{"formula": "tetragonal Zn₂GeSiN₄", "sg": "I4̄2m", "case": "free holes", "xc": "HSE06+SOC", "Seebeck coefficient at 300 K (doping 1e+18 per cm³) [μV/K]": 650, "Seebeck coefficient at 300 K (doping 1e+19 per cm³) [μV/K]": 452, "Seebeck coefficient at 300 K (doping 1e+20 per cm³) [μV/K]": 258, "Seebeck coefficient at 300 K (doping 1e+21 per cm³) [μV/K]": 104}
{"formula": "monoclinic calcium gold fluoride CaAu₂F₁₂", "sg": "C2", "case": "free holes", "xc": "HSE06+SOC", "remark": "The holes are so heavy that they may hop rather than move in bands, which the calculation assumes", "Seebeck coefficient at 300 K (doping 1e+18 per cm³) [μV/K]": 839, "Seebeck coefficient at 300 K (doping 1e+19 per cm³) [μV/K]": 640, "Seebeck coefficient at 300 K (doping 1e+20 per cm³) [μV/K]": 442, "Seebeck coefficient at 300 K (doping 1e+21 per cm³) [μV/K]": 244}
{"formula": "γ′-gallium selenide", "sg": "R3̄m", "case": "free holes", "xc": "r2SCAN+SOC", "Seebeck coefficient at 300 K (doping 1e+18 per cm³) [μV/K]": 426, "Seebeck coefficient at 300 K (doping 1e+19 per cm³) [μV/K]": 234, "Seebeck coefficient at 300 K (doping 1e+20 per cm³) [μV/K]": 82, "Seebeck coefficient at 300 K (doping 1e+21 per cm³) [μV/K]": 20}
{"formula": "rhombohedral ordered Cd₀.₈Zn₀.₂S", "sg": "R3m", "case": "electron transport", "xc": "r2SCAN+SOC", "Seebeck coefficient at 300 K (doping 1e+18 per cm³) [μV/K]": -265, "Seebeck coefficient at 300 K (doping 1e+19 per cm³) [μV/K]": -102, "Seebeck coefficient at 300 K (doping 1e+20 per cm³) [μV/K]": -29}
{"formula": "rhombohedral Zn₂SiO₄ (zinc silicate)", "sg": "R3̄", "case": "free holes", "xc": "HSE06+SOC", "Seebeck coefficient at 300 K (doping 1e+18 per cm³) [μV/K]": 651, "Seebeck coefficient at 300 K (doping 1e+19 per cm³) [μV/K]": 454, "Seebeck coefficient at 300 K (doping 1e+20 per cm³) [μV/K]": 262, "Seebeck coefficient at 300 K (doping 1e+21 per cm³) [μV/K]": 113}
{"formula": "monoclinic barium magnesium hydride Ba₂Mg₃H₁₀", "sg": "C2/m", "case": "free holes", "xc": "r2SCAN+SOC", "Seebeck coefficient at 300 K (doping 1e+18 per cm³) [μV/K]": 663, "Seebeck coefficient at 300 K (doping 1e+19 per cm³) [μV/K]": 465, "Seebeck coefficient at 300 K (doping 1e+20 per cm³) [μV/K]": 269, "Seebeck coefficient at 300 K (doping 1e+21 per cm³) [μV/K]": 92}
{"formula": "rock-salt GaN", "sg": "Fm-3m", "case": "electrons", "xc": "HSE06+SOC", "Seebeck coefficient at 300 K (doping 1e+18 per cm³) [μV/K]": -413, "Seebeck coefficient at 300 K (doping 1e+19 per cm³) [μV/K]": -222, "Seebeck coefficient at 300 K (doping 1e+20 per cm³) [μV/K]": -72}
{"formula": "Lu2O3", "sg": "Ia-3", "case": "electrons", "xc": "HSE06+SOC", "Seebeck coefficient at 300 K (doping 1e+18 per cm³) [μV/K]": -385, "Seebeck coefficient at 300 K (doping 1e+19 per cm³) [μV/K]": -196, "Seebeck coefficient at 300 K (doping 1e+20 per cm³) [μV/K]": -60}
{"formula": "monoclinic barium aluminum arsenide BaAl₂As₂", "sg": "P2₁/c", "case": "free holes", "xc": "r2SCAN+SOC", "remark": "The undoped crystal's own electrons and holes change the coefficient by 10 μV/K or more up to 10¹⁸ per cm³ at 900 K, and the second set's often at heavier doping and lower temperature too. Those values hang on the gap, and on giving electrons and holes the same relaxation time. r2SCAN usually makes a gap too narrow. HSE06 gives these bands a gap of 1.51 eV", "Seebeck coefficient at 300 K (doping 1e+18 per cm³) [μV/K]": 554, "Seebeck coefficient at 300 K (doping 1e+19 per cm³) [μV/K]": 357, "Seebeck coefficient at 300 K (doping 1e+20 per cm³) [μV/K]": 172, "Seebeck coefficient at 300 K (doping 1e+21 per cm³) [μV/K]": 40}
{"formula": "tetragonal calcium titanium oxide Ca₂TiO₄", "sg": "I4/mmm", "case": "free holes", "xc": "r2SCAN+SOC", "Seebeck coefficient at 300 K (doping 1e+18 per cm³) [μV/K]": 629, "Seebeck coefficient at 300 K (doping 1e+19 per cm³) [μV/K]": 431, "Seebeck coefficient at 300 K (doping 1e+20 per cm³) [μV/K]": 240, "Seebeck coefficient at 300 K (doping 1e+21 per cm³) [μV/K]": 87}
{"formula": "monoclinic TiLa₄O₄Se₄", "sg": "C2/m", "case": "electron transport", "xc": "HSE06+SOC", "Seebeck coefficient at 300 K (doping 1e+18 per cm³) [μV/K]": -610, "Seebeck coefficient at 300 K (doping 1e+19 per cm³) [μV/K]": -411, "Seebeck coefficient at 300 K (doping 1e+20 per cm³) [μV/K]": -211, "Seebeck coefficient at 300 K (doping 1e+21 per cm³) [μV/K]": -12}
{"formula": "rhombohedral ordered Mg₀.₈Hg₀.₂S", "sg": "R3m", "case": "electron transport", "xc": "r2SCAN+SOC", "Seebeck coefficient at 300 K (doping 1e+18 per cm³) [μV/K]": -345, "Seebeck coefficient at 300 K (doping 1e+19 per cm³) [μV/K]": -164, "Seebeck coefficient at 300 K (doping 1e+20 per cm³) [μV/K]": -41}
{"formula": "cubic ZnSe (zinc selenide)", "sg": "Fm3̄m", "case": "electron transport", "xc": "HSE06+SOC", "Seebeck coefficient at 300 K (doping 1e+18 per cm³) [μV/K]": 46, "Seebeck coefficient at 300 K (doping 1e+19 per cm³) [μV/K]": 44, "Seebeck coefficient at 300 K (doping 1e+20 per cm³) [μV/K]": 22}
{"formula": "Y2S3", "sg": "Pnma", "case": "electrons", "xc": "r2SCAN+SOC", "remark": "The undoped crystal's own electrons and holes change the coefficient by 10 μV/K or more up to 10¹⁸ per cm³ at 900 K, and the second set's often at heavier doping and lower temperature too. Those values hang on the gap, and on giving electrons and holes the same relaxation time. r2SCAN usually makes a gap too narrow. HSE06 gives these bands a gap of 1.44 eV", "Seebeck coefficient at 300 K (doping 1e+18 per cm³) [μV/K]": -399, "Seebeck coefficient at 300 K (doping 1e+19 per cm³) [μV/K]": -209, "Seebeck coefficient at 300 K (doping 1e+20 per cm³) [μV/K]": -67}
{"formula": "YScIn2O6", "sg": "R3", "case": "electrons", "xc": "r2SCAN+SOC", "Seebeck coefficient at 300 K (doping 1e+18 per cm³) [μV/K]": -375, "Seebeck coefficient at 300 K (doping 1e+19 per cm³) [μV/K]": -187, "Seebeck coefficient at 300 K (doping 1e+20 per cm³) [μV/K]": -56}
{"formula": "rhombohedral rubidium gold fluoride RbAuF₆", "sg": "R3̄", "case": "free holes", "xc": "r2SCAN+SOC", "remark": "The holes are so heavy that they may hop rather than move in bands, which the calculation assumes", "Seebeck coefficient at 300 K (doping 1e+18 per cm³) [μV/K]": 847, "Seebeck coefficient at 300 K (doping 1e+19 per cm³) [μV/K]": 649, "Seebeck coefficient at 300 K (doping 1e+20 per cm³) [μV/K]": 450, "Seebeck coefficient at 300 K (doping 1e+21 per cm³) [μV/K]": 249}